DFT-PBEsol predicts that a neutral Te vacancy (site 4 of 5) in Zn6SeTe5 (Pm) (24-atom cell) has a theoretical widest gap near the Fermi level of 0.494 eV and a theoretical gap between filled and empty levels of 0.494 eV.
HSEsol gives the I1 O6 Pb1 Sc1(112̄0) surface (P312) (10.7 Å film) a theoretical band gap of 3.44 eV.
DFT-r2SCAN gives L12 Ni₃Ge a volume of 11.0 Å³ per atom.
HISS gives the Ga2 Pd7 Sc1(1 0 0) surface (I4/mmm) (8.0 Å film) a theoretical band gap of 0.00 eV.